| Crystal | Space group | System | Method | Remark | Result |
|---|---|---|---|---|---|
| amorphous AlOF model | - | ligand transfer F* + SiHCl(CH3)2 → H* + SiFCl(CH3)2, which hands H to a top Al atom (originally bonded to 4 F and 2 O), 1.39 nm² cell | transition-state theory on HSE06-D3(BJ)//r2SCAN+rVV10 | r2SCAN+rVV10 missed its lab check on barriers; a lower path may exist; one site of one small amorphous model; the barrier may be largely the molecule's release from another site; the starting site has a lower form | log10(rate/s⁻¹) per free site, from the gas at 1 Torr and 150 °C -12.1; log10(rate/s⁻¹) per free site, from the gas at 1 Torr and 250 °C -9.8; log10(rate/s⁻¹) per free site, from the gas at 1 Torr and 350 °C -8.3; log10 k (k in s⁻¹) at 150 °C, starting from the adsorbed state -10.2; log10 k (k in s⁻¹) at 250 °C, starting from the adsorbed state -6.1; log10 k (k in s⁻¹) at 350 °C, starting from the adsorbed state -3.3 |
| quartz (silica) | P3221 | Hf-for-Si substitution adjacent to an As-for-Si substitution, charge 0, spin 1/2, about C1 symmetry, nucleus: Hf with 5 O at 1.91 to 2.84 Å, part of the defect, 3.24 Å from the atom with the most spin | HSE06 hybrid DFT | this charge is never the stable one; the isotropic part lacks core polarization | principal component of A(¹⁷⁷Hf) with the smallest absolute value 0.73 MHz; hafnium-177 hyperfine interaction tensor eigenvalue with the middle absolute value 0.87 MHz; largest-magnitude principal value of the ¹⁷⁷Hf hyperfine tensor 1.40 MHz |
| aqueous cleavage of the Si-O bond of SiH(SiH3)2-OH (a cluster model of silicon) by water (helped by H3PO4) | - | 3 further explicit waters, etchant at 1 mol/L, associative path | PBE0-D3(BJ)/SMD//B3LYP-D4 | this method missed its lab check; the change with temperature is unreliable | log10 of the per-bond transition state theory rate in s⁻¹ at 80 °C in 1 M etchant 1.8; log10 of the per-bond transition state theory rate in s⁻¹ at 160 °C in 1 M etchant 1.9 |
| AlCl3* → AlCl2* + Cl* over Al-terminated RuAl(100) in the presence of 2.5 acetylacetonate (acac) per nm² | - | 1.61 nm² cell, acac: acetylacetonate | RPBE//rev-vdW-DF2 | the saddle has no imaginary mode on a rigid slab; it binds differently on the clean surface; the clean surface's cell may differ in width; the clean surface's value is doubtful | TS energy shift, covered minus clean surface, gas-referenced 0.79 eV |
| Si0.75Ge0.25(001) channel strained to Si with HfO2/SiO2 as gate dielectric | - | O atom (bonded to 2 Si at 1.58 to 1.74 Å with an angle of 141°; 2.7 Å from the defect's centre; 2.5 Å into the amorphous SiO2 from the Si0.75Ge0.25/SiO2 interface at the channel's upper face) at a Si dangling bond (backed by one Ge, one O and one Si) with added O (charge -1; 0.3 Å into the amorphous SiO2 from the Si0.75Ge0.25/SiO2 interface at the channel's upper face) in a stack | PBEsol ΔSCF on HSE06 geometries | atoms' shifts narrowly missed their lab check; one small model of the interface; the alloy is an ordered stand-in | O 1s BE shift vs. the same atom without the defect -1.61 eV; initial-state O 1s binding energy shift relative to the same atom in the defect-free structure -1.45 eV; O 1s chemical shift due to final-state effects, relative to the same atom in the defect-free system -0.16 eV |
| Si(100)-(2×1) fully terminated by H–Si–Si–OH dimers, all oriented the same way along the row | - | reaction O-H* + O-GaMe2* → (O)2GaMe* + CH4 (later ligand exchange; following O-H* + GaMe3 → O-GaMe2* + CH4; the grafted Ga is bonded to one O and one OH of the surface), 1.18 nm² cell | r2SCAN+rVV10 | - | change in outward dipole moment per cell from the initial surface to the transition state 0.16 e Å; Hirshfeld (stockholder) charge of the reacting O atom in the transition structure -0.29 e; Hirshfeld (stockholder) charge of the reacting H atom in the transition structure 0.08 e; Hirshfeld (stockholder) charge of the reacting Ga atom in the transition structure 0.52 e; Hirshfeld (stockholder) charge of the reacting C atom in the transition structure -0.20 e; change in outward dipole moment per cell from the pre-reaction to the post-reaction surface (any gaseous product removed) 0.14 e Å |
| β-gallium oxide | - | Zn-for-Ga substitution adjacent to a S-for-O substitution, charge 0, spin 1/2, on the Ga site with 4 O at a mean 1.84 Å and the O site with 3 Ga at a mean 1.91 Å, about Cs symmetry, nucleus: Ga with 5 O at 1.94 to 2.12 Å and 1 S at 2.32 Å, 2.32 Å from the atom with the most spin, mean of 2 alike | PBEsol on HSE06 geometries | this charge is never the stable one | net spin within the atom's Voronoi cell -0.001 electrons |
| zinc-blende GaP | F-43m | vacancy of Ga next to interstitial H, charge -1, spin 1/2, about Cs symmetry, nucleus: P with 3 Ga at 2.32 to 2.34 Å, 3.67 Å from the atom with the most spin, mean of 2 alike | HSE06 hybrid DFT | the isotropic part lacks core polarization | ³¹P isotropic hyperfine interaction a_iso 105 MHz; axial hyperfine parameter b of phosphorus-31 (with A∥ = a + 2b) 16.4 MHz |